Q: What does GGA-PBEsol give for a neutral C vacancy in TiNb3CN3 in Pm-3m (32-atom cell)?
A: The density of states within about 0.4 eV of the Fermi energy is 0.454 states/eV per atom.

Q: What does DFT-LDA give for tetragonal As2BaNbNi in I-4m2, no. 119?
A: The density of states within about 0.4 eV of the Fermi energy is 0.746 states/eV per atom.

Q: What does r²SCAN give for copper-site gold (Au_Cu) (site 2 of 4) in zeta-Cu10Sn3 in P63/m, no. 176 (1-in-20 replacement)?
A: The density of states within about 0.4 eV of the Fermi energy is 0.221 states/eV per atom.

Task: estimate the HSE result for a neutral niobium antisite on the tantalum site (Nb_Ta) in cubic InNb6Ta in Pm-3, no. 200 (supercell of 32 atoms).
Answer: density of states within about 0.4 eV of the Fermi energy 0.766 states/eV per atom

Q: What does HSE give for Li substituting for Al in B2 RhAl in Pm-3m (1 in 16)?
A: The density of states within about 0.4 eV of the Fermi energy is 0.122 states/eV per atom.

Q: What does r²SCAN give for gallium-site tin (Sn_Ga) in tetragonal CoFe4Ga in P4/mmm, no. 123 (1-in-4 replacement)?
A: The density of states within about 0.4 eV of the Fermi energy is 0.587 states/eV per atom, the spin polarization around the Fermi energy is -48.04 %, the cell spin magnetic moment is 49.05 μ_B and the largest atomic spin magnetic moment is 2.936 μ_B.

Task: estimate the r²SCAN result for tantalum-site niobium (Nb_Ta) (site 3 of 3) in trigonal Mo4Ta5 in P-3m1, no. 164 (1-in-20 replacement).
Answer: density of states within about 0.4 eV of the Fermi energy 0.786 states/eV per atom

Task: estimate the HSE result for a neutral platinum vacancy (V_Pt) in rhombohedral Pt3Te8 in R-3, no. 148 (supercell of 33 atoms).
Answer: density of states within about 0.4 eV of the Fermi energy 0.384 states/eV per atom